Computed values

1. amorphous InGaZnO4, In atom (with a share of the trapped electrons; neighbours O at 2.06, 2.15 and 2.16 Å; nearest metal In at 2.87 Å; 3.64 Å from the defect) at an O vacancy holding one H (charge -1; as H on metal; the missing O was bonded to 2 In and 1 Zn; nearest metals In at 2.0 Å, In at 2.1 Å, Zn at 2.4 Å, Ga at 2.8 Å and Ga at 2.9 Å): r2SCAN (remark: not checked against measurements; a learned potential made the glass; metals trap two of the electrons, and in HSE06 such forms are almost never as stable as charge +1; without the cell's charged background, about 0.2 eV higher per unit of positive charge; with the core hole its sign may differ) initial-state In 1s core-level shift (CLS) from the mean In binding energy in the defect-free film -0.02 eV, initial-state ΔBE(In 1s) vs. the same atom without the defect 0.20 eV